{"compound": "FE PbZr₀.₅Ti₀.₅O₃ (tetragonal, P4mm, (001) orientation) contacted on both sides by TiC(001) electrodes shorted together", "system": "17 cation planes thick, ending in (Zr,Ti)O2, ordered alloy, rock-salt TiC strained to fit the film, abrupt single-domain model", "method": "r2SCAN+rVV10", "remark": "not checked against measurements", "minor principal strain imposed on the electrode to fit the film (positive in tension) [%]": -7.7, "maximum principal strain of the electrode matched to the film (tensile positive) [%]": -7.7}